First-principles data

indium gallium arsenide (InGaAs2), primary Ga recoil, ZB with CuAu ordering, 4 As nearest neighbours, 144-atom cell, 0 K, PKA direction ~3° off [-1-1-1], 68° off the nearest-neighbour bond, straight-line miss distance 2.2 Å at the In atom 3.5 Å ahead, single run at 7.57 eV by r2SCAN molecular dynamics => number of surviving As vacancies 0.00, number of surviving Ga vacancies 1, number of surviving In vacancies 0.00, number of displaced atoms remaining (interstitial, off-site or antisite) 1, number of atoms relocated to another lattice site of their own species 0.00, final PKA distance d_final from its starting site 5.0 Å